{"compound": "MgHfCuIn", "space_group": "P4mm, no. 99", "method": "r2SCAN", "ε2 at 3 eV excluding the intraband (Drude) term": 23, "ε2 at 5 eV excluding the intraband (Drude) term": 5.9}
{"compound": "PtAg5", "space_group": "Cm, no. 8", "method": "r2SCAN", "ε2 at 3 eV excluding the intraband (Drude) term": 6.6, "ε2 at 5 eV excluding the intraband (Drude) term": 4.1}
{"compound": "VFe", "space_group": "Pm-3m", "method": "r2SCAN", "ε2 at 3 eV excluding the intraband (Drude) term": 24, "ε2 at 5 eV excluding the intraband (Drude) term": 9.9}
{"compound": "CuMn5S8", "space_group": "F-43m, no. 216", "method": "r2SCAN", "ε2 at 3 eV excluding the intraband (Drude) term": 9.4, "ε2 at 5 eV excluding the intraband (Drude) term": 5.3}
{"compound": "HfNbGe2Sb2", "space_group": "P4mm, no. 99", "method": "r2SCAN", "ε2 at 3 eV excluding the intraband (Drude) term": 23, "ε2 at 5 eV excluding the intraband (Drude) term": 17}
{"compound": "CaPdSn", "space_group": "P-62m, no. 189", "method": "r2SCAN", "ε2 at 3 eV excluding the intraband (Drude) term": 8.9, "ε2 at 5 eV excluding the intraband (Drude) term": 6.2}
{"compound": "YScIrCu", "space_group": "F-43m, no. 216", "method": "r2SCAN", "ε2 at 0.5 eV excluding the intraband (Drude) term": 50, "ε2 at 0.75 eV excluding the intraband (Drude) term": 57, "ε2 at 1 eV excluding the intraband (Drude) term": 19, "ε2 at 1.25 eV excluding the intraband (Drude) term": 12, "ε2 at 1.5 eV excluding the intraband (Drude) term": 11, "ε2 at 2 eV excluding the intraband (Drude) term": 11}
{"compound": "Ba4SbAs2", "space_group": "I-42d, no. 122", "method": "r2SCAN+rVV10", "ε2 at 3 eV excluding the intraband (Drude) term": 6.5, "ε2 at 5 eV excluding the intraband (Drude) term": 8.9}